Calculated properties

MS2 gives La2YScO6 in P-6m2 a direction-averaged hole mass m_h (harmonic mean) of 1.586 m_0.
GGA-PBEsol gives Zr5B4 in R-3m (on the lattice of Zr5C4) a density of electronic states g(E) within roughly 0.2 eV on either side of the Fermi level of 0.631 states/eV per atom.
r2SCAN+SOC predicts that Zr3O in R-3c has a density of electronic states g(E) within roughly 0.2 eV on either side of the Fermi level of 0.376 states/eV per atom.
r²SCAN gives Sr4Sn3O10 in I4/mmm (+2.4% biaxial strain in the (100) plane, other dimensions held) an average nearest-neighbor distance of 2.209 angstrom, a min. O–1NN distance of 2.035 angstrom and a distance from oxygen to the furthest atom in its first coordination sphere of 2.090 angstrom.
HSE gives cubic barium disilicide (at 4.5 gigapascals) a cell length a of 6.563 angstrom, a mass density of 4.547 g/cm³, an average nearest-neighbor distance of 2.693 angstrom, a min. Ba–1NN distance of 3.301 angstrom, a distance from barium to the furthest atom in its first coordination sphere of 3.336 angstrom and a relative volume change of -6.475 %. Experiment gives BaSi2 (cubic SrSi2 type, P4332) at ambient pressure a = 6.715 Å (metastable phase). Experiment gives BaSi2 (orthorhombic BaSi2 type, Pnma) at ambient pressure a density of 3.54 g/cm³.
GGA-PBEsol predicts that KReF6 in Fm-3m has a spin polarisation near the Fermi level of 100 % and a largest atomic spin magnetic moment of 1.523 μ_B.
r²SCAN gives Mo3CrAl2C2 in P3m1 a V/N of 12.7 Å³/atom.
HSE predicts that Pb2HgSSe2 in I4mm has a density of electronic states g(E) within roughly 0.2 eV on either side of the Fermi level of 0.085 states/eV per atom.
SevenNet-0 (machine-learned potential) predicts that an atomically thin sheet of PbFI (uniaxial ΔL/L_0 = +2% along the in-plane direction orthogonal to a shortest lattice vector) (remark: without LO-TO splitting) has a highest optical phonon frequency at Γ of 238 1/cm.
mBJ predicts that indium monosulfide in Pnnm has an optical absorption threshold at 10 per micron of 2.651 eV, a R(589 nm) of 24.56 %, a RI at 589 nm of 2.965, a RI at 193 nm of 1.820 and an Im(ñ) at 193 nm of 1.802.
GGA-PBEsol predicts that MgZrCo2 in Fm-3m has a ΔH_f of -0.19 eV atom⁻¹.
HSE06+D3(BJ) predicts that C7Br9N in Fdd2 (remark: doubtful) has a direction-averaged hole mass m_h (harmonic mean) of 3.254 m_0.